compound, symmetry, case, method, remark, result
Cu in place of one Si atom in the top plane of the Mo/Si-terminated tetragonal MoSi2(110) surface, -, -, RPBE on rescaled rev-vdW-DF2 geometries, the same calculation in rev-vdW-DF2 missed its lab check on pure metals, "substitution energy (Cu taken from solid Cu, Si returned to solid Si) 0.41 eV"
InGaZnO4, "P2/m, #10", "(O(i)–H(i)) defect complex, ordered-cation model, N↑ − N↓ equivalent to 1 μB at q = 0 and 0 μB at q = -1", r2SCAN, one charge is never the lowest (negative U), mass-weighted displacement ΔQ between the charge states (0/-1) 5.99 amu^½ Å; largest displacement of an atom between the charge states (0/-1) 0.49 Å
hydroxylated (0001) surface of α-Al2O3 at a bridging OH coverage of 15.3 nm⁻², -, "band of the skeletal bend at Al bonded to six O (mixed with the Al-O stretch of OH bonded to two Al and Mo; Al-O stretch of O bonded to two Al and Mo; one mode per cell) at the reacting site after the step O-H* + O-MoF5* → (O)2MoF4* + HF (earlier: MoF6 binds at O-H and loses F as HF), simulation cell of 1.4 nm²", PBEsol, "not checked against measurements; the product may have lower forms; less sure, as it couples to atoms that were held; rough, from few k-points", "infrared intensity (per cell, summed over both in-plane directions) 8.5 km/mol"
"Ru(0001), with a quarter layer of O in hcp hollows (2×2)", -, "surface Ru atom (bonded to 9 Ru, and to F of the adsorbate; 1.2 Å below the adsorbate-free surface's top heavy atom; one of 2 alike) beside reacted XeF2 (split into Xe (on Ru) and 2 × F (on Ru)), coverage 0.99 per nm²", r2SCAN on r2SCAN+rVV10 geometries, other products may be lower, "Bader charge of Ru (ground state) 0.33 e; Bader charge of Ru (with the core hole, counting its charge) 0.00 e"
TiO2 in its anatase form, -, "(112)-oriented film under -1% biaxial strain, space group C2/c", PBEsol, not checked against measurements, strain energy relative to the stress-free cell 4.8 meV per formula unit; mean in-plane stress (positive if tensile) -2.3 GPa
CO on beta-Si3N4 (0001) having 6.0 NH2/nm² plus 6.0 NH/nm², -, 0.67 intact molecules per nm², r2SCAN+rVV10, "at best metastable, as a reacted form is lower in r2SCAN+rVV10", shortest nonbonded distance from adsorbate C to surface N 3.14 Å; largest change in C-O bond length on adsorption 0.002 Å
gas-phase reaction [ScH3]2 → 2 ScH3, -, -, r2SCAN-D4//PBE0-D3(BJ), not checked against measurements, dissociation enthalpy at 298 K 283.4 kJ/mol
polar orthorhombic (Pca21) ZrO2 with Sc on 6.25% of the cation sites and compensating vacancies on 1.56% of the O sites, -, "(111)-oriented film at -2% biaxial strain, single Zr30Sc2O63 special quasirandom structure, lowest unconstrained polarization-switching path found for 32 formula units", HSE06 on r2SCAN+rVV10 geometries, not checked against measurements; its saddle is one of uniform reversal, switching barrier 15.8 meV per formula unit
an isolated pair of neutral N and Ca atoms, -, "lowest electronic state found, head-on collision, by centre-of-mass energy", scalar-relativistic MP2, not checked against measurements, distance of closest approach (at 1 eV) 1.514 Å; distance of closest approach (at 3 eV) 1.388 Å; distance of closest approach (at 10 eV) 1.168 Å; distance of closest approach (at 100 eV) 0.738 Å; distance of closest approach (at 1000 eV) 0.3383 Å; distance of closest approach (at 3000 eV) 0.2059 Å
Ag + Ba system (two neutral atoms in free space), -, "lowest electronic state found, relative to the separated-atom limit", scalar-relativistic ωB97M-V, not checked against measurements, interaction energy (2.4 Å apart) 0.142 eV; interaction energy (2.6 Å apart) -0.622 eV
the second intermediate in the aqueous cleavage of the Ge-Sn bond of Ge(OH)3-SnH3 (a cluster model of GeSn) by water, -, "3 further explicit waters, in pure water, associative path; at this point: with the bond broken and a new group on the center", ωB97M-V/SMD//B3LYP-D4, -, intrinsic atomic orbital charge on the central Ge 1.79 e; intrinsic atomic orbital charge on the leaving Sn -0.07 e
reaction NbBr5(g) + Si2Cl6(g) + 11/2 H2(g) → NbSi2(s) + 5 HBr(g) + 6 HCl(g), -, -, CCSD(T) with measured sublimation enthalpies and rev-vdW-DF2's formation energy of the solid, -, reaction enthalpy at 298 K 5.08 eV